Calculated properties

Q: What does HISS give for a Pd_{Si} center in beta-trisilicon tetranitride (space group P63/m) (net spin 2 μB at charge -2 and 1 μB at charge -3) (remark: such values missed their lab check)?
A: The vertical luminescence energy for conduction-band electron capture, initial defect charge -2 is 1.15 eV, the vertical photoionization energy for electron emission from charge state -3 is 2.93 eV, the vertical emission energy for radiative capture of a hole by the defect in charge state -3 is 3.70 eV and the vertical optical ionization energy, hole to the valence band, initial charge state -2 is 5.48 eV.

Task: estimate the HSE06 on r2SCAN geometries result for an In atom (neighbours O at 2.11, 2.12, 2.16, 2.22 and 2.29 Å; nearest metal In at 3.28 Å; 5.09 Å from the defect) at an O vacancy (charge +1; the missing O was bonded to 2 In and 1 Ga; nearest metals Ga at 1.9 Å, In at 2.7 Å, Ga at 3.0 Å, Ga at 3.2 Å and In at 3.2 Å) in amorphous In-Ga oxide (In:Ga = 1:2) (remark: a learned potential made the glass; it may ionize in a larger cell; this form is never the stable one in HSE06).
Answer: s contribution to the local spin moment in the PAW sphere 0.006 electrons, spin-up minus spin-down p occupancy of the atom's PAW sphere 0.001 electrons and spin-up minus spin-down d occupation in the atom's PAW sphere 0.000 electrons

Q: What does transition-state theory on HSE06-D3(BJ)//r2SCAN+rVV10 give for the reaction O-H* + MoCl5 → O-MoCl4* + HCl at a full inhibitor layer of butylphosphonic acid (bound by BuPO3H2 + OH* → PC4H10O3* + H2O; 3.3 per nm²) on a-HfO2 with a surface OH coverage of 6.7 per nm² (1.19 nm² cell, gas at 10 Pa) (remark: not checked against measurements; a higher saddle may lie on the way; an unconfirmed saddle; one patch of a glass that a learned potential made; the separated products may be too high; with estimated vibrations)?
A: The log10 of the net turnover frequency in s⁻¹ at 250 °C, neglecting competing reactions is -1.0, the log10 of the net turnover frequency in s⁻¹ at 400 °C, neglecting competing reactions is -1.0 and the log10 of the net turnover frequency in s⁻¹ at 550 °C, neglecting competing reactions is -1.0.

Task: estimate the transition-state theory on CCSD(T)//PBE0-D3(BJ) result for the gas-phase reaction GeH3(OMe) → GeH4 + HCHO (remark: not checked against measurements; a structure keeps a stray imaginary mode).
Answer: log10 of the high-pressure-limit rate constant in s⁻¹ at 200 °C -19.0, log10 of the high-pressure-limit rate constant in s⁻¹ at 300 °C -13.4 and log10 of the high-pressure-limit rate constant in s⁻¹ at 400 °C -9.5

Task: estimate the rev-vdW-DF2 result for interstitial N in the Mo(111) subsurface (1.9 N atoms/nm², most stable site up to 2.15 Å deep).
Answer: wavenumber ν̃ of the lowest of three localised nitrogen vibrations in a static lattice 395 1/cm, N vib. freq. (fixed host, 2nd highest of 3 modes) 483 1/cm and highest of three vibrational eigenfrequencies with only the N atom free to move 634 1/cm

Task: estimate the r2SCAN ΔSCF on r2SCAN+rVV10 geometries result for a C atom (in C2H6Si; bonded to 3 H and Si) of the adsorbed product of the step SiMe3* → SiMe2* + Me* (earlier: SiMe3(NMe2) dissociates at its bond to NMe2) on bare Ru(0001) (coverage 0.99 per nm²) (remark: not checked against measurements; the product may have lower forms).
Answer: C 1s BE shift from C attached to 3 H and one Si in TMSDMA vapor, after addition of the adsorbate-free substrate's work function -0.76 eV, C 1s XPS binding energy shift due to initial-state effects, relative to C attached to 3 H and Si in N-(trimethylsilyl)dimethylamine (TMSDMA) vapor, with the surface's pre-adsorption work function added 1.47 eV and core-hole screening contribution to the C 1s BE shift with respect to C bonded to 3 H and one Si in the free Me3SiNMe2 molecule, with the pre-adsorption work function added -2.23 eV

Task: estimate the r2SCAN+rVV10 result for non-centrosymmetric orthorhombic ZrO2 (Pca2_1) with a cation-site Y fraction of 12.5%, a compensating O-site vacancy fraction of 3.12% and the dopants filling neighbouring cation sheets one at a time perpendicular to the a direction (stress-free, Zr28Y4O62 cell, uniform polarization reversal with oxygen crossing the cation planes, through Pbcm) (remark: this method missed its lab check; the polar phase is strongly distorted; includes an atom's hop to another site; real films switch at far lower fields).
Answer: Ec,int from the path's maximum slope, forward direction 17.4 MV/cm and intrinsic coercive field from the maximum slope of the switching path, backward 16.1 MV/cm

Q: What does PBE0-D3(BJ)//ωB97X-D3(BJ) give for the gas-phase dissociation Ti(NH2)3(NMe2) → Ti(NH2)3 + NMe2 (remark: not checked against measurements)?
A: The bond dissociation energy at 0 K is 3.07 eV.